Crystal  Symmetry  Case  Theory  Remark  min. optical phonon freq. at Γ (imag. as negative) [cm^-1]
C7H10O5  P21  at 6 GPa  PET-OMAD-S+D3(BJ) (machine-learned potential)  -  60.31
PdCoSrO₆  P312  -  PET-OMat-S (machine-learned potential)  -  111.1
Al₆Cu₂CaSr  Amm2  -  PET-OMat-S (machine-learned potential)  -  96.77
Rh₃Cr₂  I4/mmm  -  MACE-MPA-0 (machine-learned potential)  -  94.33
TbPd4Au  F-43m  -  SevenNet-0 (machine-learned potential)  -  -31.97
HfCdSiO₅  C2/c  -  MACE-MPA-0 (machine-learned potential)  -  -47.39
NbSi₇C₈  P3m1  -  PET-OMat-S (machine-learned potential)  -  70.89
LaAg2GeSb  P4/nmm  -  DFT (PBEsol)  -  -60.28
U2OsC2  I4/mmm  -  DFT (r2SCAN)  doubtful  98.13
VKCsF₂Br₄  I4̄m2  -  SevenNet-0 (machine-learned potential)  -  -26.84
Al₄Ba  I4/mmm  ε_biax = +0.75% in the (001) plane  PET-OMAD-S (machine-learned potential)  -  67.58
Y₅LaSb₆  C2/m  -  PET-OMat-S (machine-learned potential)  -  64.98